{"formula": "extra H atom at an interstitial site near the amorphous HfO₂/amorphous In₂O₃ interface", "case": "amorphous HfO₂ layer, 3.0 Å away from interface 2, bonded to 1 oxygen when the charge is +1 and to 3 hafnium when it is -1", "xc": "HSE06 hybrid DFT", "remark": "one site in one model; one charge is only metastable; not converged with the cell's size; this method missed its lab check", "+1/-1 CTL referenced to the VBM of amorphous In₂O₃ [eV]": 3.42, "thermodynamic transition level (+1/-1), energy below the conduction band minimum of amorphous In₂O₃ [eV]": -1.38, "+1/-1 CTL referenced to the VBM of amorphous HfO₂ [eV]": 3.44, "thermodynamic transition level (+1/-1), energy below the conduction band minimum of amorphous HfO₂ [eV]": 2.12}